compound; symmetry; case; theory; result
BaSr3Sc2Ta2O12; Pn-3; -; r2SCAN; "shear modulus 96 GPa; Young's modulus 241 GPa"
YScB2N4; R-3m; -; an optimally tuned hybrid with spin-orbit coupling; calculated band gap 4.16 eV
Hg3Se2S; C2; -; MPB, on r2SCAN+rVV10 with the gap of HSE06; least pitch of two waveguides at 1550 nm 1168 nm
LiCu5V2S8; P-42m; temperature: 300; Boltzmann equation in PET-MAD, on a structure that the potential relaxed and DFT didn't; "share of the lattice thermal conductivity that is tunnelling between modes at 300 K by the Boltzmann equation in a learned potential 1.38 %; share of the heat-carrying phonons' scattering that is by four-phonon collisions at 300 K by the Boltzmann equation in a learned potential 10.4 %; free path beyond which half of the heat is carried at 300 K by the Boltzmann equation in a learned potential 124.6 nm; lattice thermal conductivity along a at 300 K by the Boltzmann equation in a learned potential 8.98 W/(m K); lattice thermal conductivity along b at 300 K by the Boltzmann equation in a learned potential 8.98 W/(m K); lattice thermal conductivity along c at 300 K by the Boltzmann equation in a learned potential 2.79 W/(m K)"
KBC5; Amm2; -; HSE06; formation energy -0.15 eV per atom
nickel monophosphide; Fm-3m; -; r2SCAN; formation energy -0.20 eV per atom
MnCu7; I4/mmm; -; r2SCAN; "density 8.74 g/cm³; energy above competing phases 14 meV/atom; cohesive energy 3.82 eV/atom; states at Fermi level 0.31 per eV per atom"
KAu5; P6/mmm; -; r2SCAN; "density 13.26 g/cm³; energy above competing phases -46 meV/atom; cohesive energy 3.22 eV/atom; states at Fermi level 0.21 per eV per atom"